Calculated properties

Zr2Pd4ZnAl [P-3m1, No. 164] was studied in GGA-PBEsol, where its energy of formation equals -0.75 eV per atom.
ordered K0.5Rb1.5TeBr4I2 [Pm, No. 6] was studied in PET-OMAD-S+D3(BJ) (machine-learned potential), where its energy of formation equals -1.25 eV per atom.
Within HSE, MgYPt2 [P4/mmm, No. 123] (remark: doubtful: it includes the strain energy of another functional's geometry) is found to have an energy of formation of -1.14 eV per atom.
Within GGA-PBEsol, ordered NaInAs0.75P0.25 [P1, No. 1] is found to have an energy of formation of -0.32 eV per atom.
Within GAM, GdBiO3 [Cm, No. 8] (remark: doubtful: it includes the strain energy of another functional's geometry) is found to have an energy of formation of -2.04 eV per atom.
Hf2TiRh3 [P4/mmm, No. 123] was studied in PET-MAD-S 1.6 (machine-learned potential), where its energy of formation equals -0.84 eV per atom.
Within MS2, Sn2PbP2Se6 [P-3, No. 147] (remark: doubtful: it includes the strain energy of another functional's geometry) is found to have an energy of formation of -0.20 eV per atom.
Within PET-OMat-S (machine-learned potential), La2AuGe [Fm-3m] is found to have an energy of formation of -0.77 eV per atom.
Within HSE, MgPb2Sn2Se5 [Imm2, No. 44] is found to have an energy of formation of -0.64 eV per atom.
Within TPSS, Cs3RbOBr2 [Immm, No. 71] (remark: doubtful: it includes the strain energy of another functional's geometry) is found to have an energy of formation of -1.51 eV per atom.
scheelite lutetium orthovanadate was studied in GGA-PBEsol (remark: doubtful), where its energy of formation equals -3.05 eV per atom.
Within HSE, Sn5BiSe6 [C2/m, No. 12] (remark: doubtful: it includes the strain energy of another functional's geometry) is found to have an energy of formation of -0.33 eV per atom.
ordered RuAl1.5Ga0.5 [C2, No. 5] was studied in optB88-vdW (remark: doubtful: it includes the strain energy of another functional's geometry), where its energy of formation equals -0.61 eV per atom.
Ta6VC7 [R-3m, No. 166] was studied in MACE-MPA-0 (machine-learned potential), where its energy of formation equals -0.60 eV per atom.
CaYSeS [R3m, No. 160] was studied in DFT-LDA (remark: doubtful: it includes the strain energy of another functional's geometry), where its energy of formation equals -2.14 eV per atom.
Within r²SCAN, Al3PAsSb [C222] is found to have an energy of formation of -0.50 eV per atom.
Within GGA-PBEsol, CoNi5In2 [I4/mmm, No. 139] is found to have an energy of formation of 0.00 eV per atom.
Within GGA-PBEsol, MgTlO6I [P312, No. 149] is found to have an energy of formation of -0.95 eV per atom.
ZrSnPtS6 [Cm, No. 8] was studied in r2SCAN+rVV10, where its energy of formation equals -0.96 eV per atom.
Within GGA-PBEsol, SrLa2Cu3Ag3 [P-62m, No. 189] is found to have an energy of formation of -0.16 eV per atom.
Sc2IrPt3 [R-3m] was studied in PET-OMat-S (machine-learned potential), where its energy of formation equals -0.89 eV per atom.
Within PBEsol+D3(BJ), ordered K1.25Li0.75O [P-43m, No. 215] (remark: doubtful: it includes the strain energy of another functional's geometry) is found to have an energy of formation of -1.17 eV per atom.
Cs2LiFeCl6 [Fm-3m, No. 225] was studied in MS-PBEl (remark: not the ground state; doubtful: it includes the strain energy of another functional's geometry), where its energy of formation equals -1.50 eV per atom.
Within r2SCAN+SOC, Ti3Ir2RhIn3 [P-62m, No. 189] (remark: doubtful: it includes the strain energy of another functional's geometry) is found to have an energy of formation of -0.60 eV per atom.
Ru3RhAl8 [Immm, No. 71] was studied in BEEF-vdW, where its energy of formation equals -0.69 eV per atom.
Within PET-OMat-S (machine-learned potential), Zr3Ti2Ag [P4/mmm, No. 123] is found to have an energy of formation of -0.03 eV per atom.
Within r2SCAN+rVV10, MgTeMoO6 [P21212] is found to have an energy of formation of -2.10 eV per atom.
Bi8Te3 [R-3m, No. 166] was studied in r2SCAN+rVV10, where its energy of formation equals -0.12 eV per atom.
Within HSE, Sc4Tl3InSe8 [R-3m] is found to have an energy of formation of -1.41 eV per atom.
Ti2ZnAl3 [Cmmm, No. 65] was studied in r²SCAN, where its energy of formation equals -0.44 eV per atom.
Within vdW-DF-cx, Ru4Ir4Co [I4/mmm, No. 139] (remark: doubtful: it includes the strain energy of another functional's geometry) is found to have an energy of formation of 0.00 eV per atom.
Within r2SCAN+SOC, Sr2PtI [P21/m] (remark: doubtful: it includes the strain energy of another functional's geometry) is found to have an energy of formation of -1.27 eV per atom.